orthorhombic Nb5Ru6Zn (Cmmm) was studied in DFT (r2SCAN), where its ρλ figure of merit along the worst transport axis equals 14.9 ×10⁻¹⁶ Ω m².
Within DFT (r2SCAN), Ba3Zn2In4 (C2/m) is found to have a ρλ figure of merit along the worst transport axis of 107 ×10⁻¹⁶ Ω m².
Within r2SCAN+rVV10, tetragonal Ba2CuAu3Bi4 (P-4m2) is found to have a ρλ figure of merit along the worst transport axis of 78.8 ×10⁻¹⁶ Ω m².
Within DFT (r2SCAN), tetragonal Y2Au4ZnAl3 (P-4m2) is found to have a ρλ figure of merit along the worst transport axis of 22.8 ×10⁻¹⁶ Ω m².
tetragonal Th3Ni2B2C3 (I4/mmm) was studied in DFT (r2SCAN), where its ρλ figure of merit along the worst transport axis equals 38.6 ×10⁻¹⁶ Ω m².
orthorhombic Y2Ir5Ga4 (Fmmm) was studied in DFT (r2SCAN), where its ρλ figure of merit along the worst transport axis equals 50.4 ×10⁻¹⁶ Ω m².
Within DFT (r2SCAN), tetragonal TiRh5Ga2 (I4/mmm) is found to have a ρλ figure of merit along the worst transport axis of 26.3 ×10⁻¹⁶ Ω m².
Within DFT (r2SCAN), tetragonal YMg2Pt3 (P4/mmm) is found to have a ρλ figure of merit along the worst transport axis of 17.0 ×10⁻¹⁶ Ω m².
Within DFT (r2SCAN), tetragonal NbFePd6 (P4/mmm) is found to have a ρλ figure of merit along the worst transport axis of 38.0 ×10⁻¹⁶ Ω m².
rhombohedral Rh2AuIn4 (R-3m) was studied in DFT (r2SCAN), where its ρλ figure of merit along the worst transport axis equals 19.4 ×10⁻¹⁶ Ω m².
orthorhombic ScTa3Ru4 (Pmmm) was studied in DFT (r2SCAN), where its ρλ figure of merit along the worst transport axis equals 17.1 ×10⁻¹⁶ Ω m² and its degree of spin polarization of the current equals 6 %.
tetragonal Cu2PdSnS4 (I-42m) was studied in DFT (r2SCAN), where its ρλ figure of merit along the worst transport axis equals 18.7 ×10⁻¹⁶ Ω m² and its degree of spin polarization of the current equals 1 %.